CsBiO2 (C2/c, no. 15), electron carriers
functional: r²SCAN + spin-orbit coupling
Seebeck coefficient at 600 K and a carrier concentration of 1e+18 cm⁻³: -669 uV/K
Seebeck coefficient at 600 K and a carrier concentration of 1e+19 cm⁻³: -471 uV/K
Seebeck coefficient at 600 K and a carrier concentration of 1e+20 cm⁻³: -277 uV/K
Seebeck coefficient at 600 K and a carrier concentration of 1e+21 cm⁻³: -102 uV/K

La3CuGeS7 (P63, no. 173), electron carriers
functional: r²SCAN + spin-orbit coupling
Seebeck coefficient at 600 K and a carrier concentration of 1e+18 cm⁻³: -665 uV/K
Seebeck coefficient at 600 K and a carrier concentration of 1e+19 cm⁻³: -468 uV/K
Seebeck coefficient at 600 K and a carrier concentration of 1e+20 cm⁻³: -274 uV/K
Seebeck coefficient at 600 K and a carrier concentration of 1e+21 cm⁻³: -96 uV/K

silver hexafluoroarsenate (R-3, no. 148), electron carriers
functional: HSE06 + spin-orbit coupling
Seebeck coefficient at 600 K and a carrier concentration of 1e+18 cm⁻³: -522 uV/K
Seebeck coefficient at 600 K and a carrier concentration of 1e+19 cm⁻³: -326 uV/K
Seebeck coefficient at 600 K and a carrier concentration of 1e+20 cm⁻³: -146 uV/K

Rb2Mg(H2P2O7)2·2H2O (P-1, no. 2), electron carriers
functional: r²SCAN + spin-orbit coupling
Seebeck coefficient at 600 K and a carrier concentration of 1e+18 cm⁻³: -498 uV/K
Seebeck coefficient at 600 K and a carrier concentration of 1e+19 cm⁻³: -302 uV/K
Seebeck coefficient at 600 K and a carrier concentration of 1e+20 cm⁻³: -127 uV/K